low-density amorphous InGaZnO4 (5.24 g/cm³), Zn atom (neighbours O at 1.89, 1.92, 2.05 and 2.08 Å; nearest metal In at 2.92 Å; 2.36 Å from the defect) at interstitial H (charge +1; as a hydroxyl; nearest metals Zn at 2.4 Å, In at 2.5 Å, In at 2.7 Å, In at 2.7 Å and Zn at 3.6 Å); LAK on r2SCAN geometries (remark: such values missed their lab check; a learned potential made the glass); ⁶⁷Zn quadrupole coupling constant (C_Q): 21.6 MHz; EFG asymmetry parameter η: 0.84
CH2CHCCH* -> CHCHCCH* + H* on IrSi(011) with Si termination, in the b < a < c setting; rev-vdW-DF2 (remark: not checked against measurements); surface reaction energy ΔE, each adsorbate in its own cell: 0.11 eV
RuF5 adsorbed on the Al-terminated RuAl(100) surface; rev-vdW-DF2 (remark: this method missed its lab check); adsorption energy, with more negative values meaning stronger binding: -8.92 eV; formation energy relative to Ru(s), HF(g) and H2(g): -4.53 eV
elementary reaction Ta(CH3CH(CH2)CH3)Cl4* → TaCl4* + CH3CH(CH2)CH3* on the Al termination of Al3Ta(110); r2SCAN+rVV10//rev-vdW-DF2 (remark: the same calculation in rev-vdW-DF2 missed its lab check); transition-state energy relative to the adsorbed reactant: 0.73 eV